First-principles data

crystal  symmetry  case  theory  N(E) within ~0.4 eV of EF [states/eV per atom]  spin polarisation near the Fermi level [%]  net spin magnetic moment per cell [μ_B]  maximum atom-resolved spin moment [μ_B]
Ba3NbFe2O9 (barium niobium iron oxide)  #164  Rh replacing Fe, substituted fraction x = 1/4  DFT (PBEsol)  0.246  -33.80  13  3.604